Calculated properties

Calculations on a (013) slab of orthorhombic N7 Zr6 (Cmcm) with r²SCAN yield a workfunction of 3.73 eV.
With PBEsol, we obtain for the (001) surface of SrCoSi (P4/nmm) (no spin) a workfunction of 2.64 eV.